According to Quantum ESPRESSO (ultrasoft), the Pt/Co3/Pd1/Ag1 stack under −0.5% strain has an E_vac − EF of 4.69 eV and a work of separation of the capping layer of 4.14 J m⁻².